First-principles data

Within PBEsol, a (001)-cut slab of Lu1 Sn2 (approx. thickness 8 Å, Dy instead of the outermost Lu) is found to have an average nearest-neighbor distance ⟨d_NN⟩ of 3.009 Å, a thickness between the outermost atoms of 6.673 Å and a substituent–host NN distance in the slab of 3.079 Å.